At the PET-OMat-S (machine-learned potential) level, Zr5TeS3 (space group Cm, no. 8) shows a bulk modulus B of 80 GPa.
At the PET-OMat-S (machine-learned potential) level, SrCuFeCoF8 (space group Cmm2, no. 35) shows a bulk modulus B of 67 GPa.
According to r2SCAN, Hf2ZrCo3 (space group P4/mmm, no. 123) (remark: doubtful) has a bulk modulus B of 145 GPa.
At the PET-OMat-S (machine-learned potential) level, Hf4GeC2P (space group P-6m2, no. 187) shows a bulk modulus B of 164 GPa.
According to MACE-MPA-0 (machine-learned potential), Sc3Ir2Co (space group P-3m1) has a bulk modulus B of 151 GPa.
According to PBEsol, HfZrCoAs (space group P21/m, no. 11) has a bulk modulus B of 159 GPa.
At the EAM (force field) level, Ti4Cu2AlPt3 (space group Amm2, no. 38) shows a bulk modulus B of 135 GPa.
According to rVV10, Ta3TeSe5 (space group Cm, no. 8) has a bulk modulus B of 42 GPa.
At the PET-OMat-S+D3(BJ) (machine-learned potential) level, GaGeSe (space group R-3m) shows a bulk modulus B of 38 GPa.
According to PBEsol, Ir7Ga (space group Fm-3m, no. 225) has a bulk modulus B of 350 GPa.
At the PBEsol level, strontium nitride hydride (space group Fd-3m, no. 227) shows a bulk modulus B of 47 GPa.
According to MACE-MPA-0 (machine-learned potential), Pt2Ni2Cu3Ru (space group I4mm, no. 107) has a bulk modulus B of 189 GPa.
According to MACE-MPA-0 (machine-learned potential), Ru2Pt3 (space group R-3m, no. 166) has a bulk modulus B of 279 GPa.
At the PBEsol level, Au2In2SnBi (space group Cm) shows a bulk modulus B of 63 GPa.
According to MACE-MPA-0 (machine-learned potential), Zr4PtCu (space group P4/mmm, no. 123) has a bulk modulus B of 148 GPa.
According to PET-OMat-S (machine-learned potential), ordered RuNi3Si1.5Ge0.5 (space group Pm, no. 6) has a bulk modulus B of 201 GPa.
At the MACE-MPA-0 (machine-learned potential) level, ordered KCaAs0.25P0.75 (space group I4mm, no. 107) shows a bulk modulus B of 24 GPa.
At the MACE-MPA-0 (machine-learned potential) level, Ti4Fe (space group I4/m, no. 87) shows a bulk modulus B of 132 GPa.
According to MACE-MPA-0+D3(BJ) (machine-learned potential), Zr2Sn3S7Se3 (space group Cm) has a bulk modulus B of 38 GPa.
At the MACE-MPA-0+D3(BJ) (machine-learned potential) level, BiSbGeO5 (space group Cm, no. 8) shows a bulk modulus B of 61 GPa.
According to PBEsol, Zr4AuAs (space group P4/mcc, no. 124) has a bulk modulus B of 131 GPa.
At the SevenNet-0 (machine-learned potential) level, Gd3Ag3Si2Ge (space group P-62m, no. 189) shows a bulk modulus B of 81 GPa.
At the MACE-MPA-0 (machine-learned potential) level, AgAl7 (space group R-3m) shows a bulk modulus B of 85 GPa.
At the MACE-MPA-0 (machine-learned potential) level, Cd4ZnSe2Te3 (space group Imm2) shows a bulk modulus B of 39 GPa.